Simulation summary

Crystal & Space group & System & Functional & Remark & Result \\
\hline
CsYAc2Sb2Te2 & R-3m & - & HSE06 & - & calculated least direct gap 1.55 eV; calculated band gap with spin-orbit coupling 0.45 eV \\
Li17In21O40 & Cm, #8 & V_O & the study of a defect (r2SCAN, against HSE06's band edges) & - & mid-gap formation energy of an O vacancy at the oxygen-poor limit -0.70 eV \\
CoSc5Se5 & C2/m, #12 & - & PBEsol & - & density 4.94 g/cm³; energy above competing phases 192 meV/atom; states at Fermi level 0.82 per eV per atom \\
Bi2GeS4 & R-3m, #166 & - & HSE06 & - & calculated band gap 1.22 eV \\
La2AgPO2 & P63/mmc, #194 & - & r2SCAN & - & bulk modulus 102 GPa \\
Pd3Pb3Bi4 & P4/m, #83 & - & r2SCAN & - & bulk modulus 66 GPa \\
GeW18S35 & P3m1, #156 & - & vdW-DF3-opt2 & - & net moment 0.00 μB/atom \\
Mg7Ga8SnSe12S8 & P-1, #2 & - & HSE06+D3 & - & calculated band gap with spin-orbit coupling 0.75 eV; density 4.38 g/cm³; energy above competing phases 34 meV/atom \\
copper germanide (Cu3Ge) & P63/mmc, #194 & - & r2SCAN & - & shear modulus 51 GPa; Young's modulus 137 GPa \\
Ti2BC & C2/m, #12 & - & r2SCAN & - & energy of formation -0.97 eV/atom \\
In12Ga11Ge2P23 & Pmm2, #25 & - & r2SCANh & - & volume 22.9 Å³/atom \\
WMo & Cmme, #67 & (0 0 1) surface plane & r2SCAN & on (001), next to Mo & barrier to splitting adsorbed H2O in r2SCAN 0.30 eV; transition-state energy for splitting H2O in r2SCAN -0.32 eV; energy of H2O's fragments side by side in r2SCAN -2.29 eV \\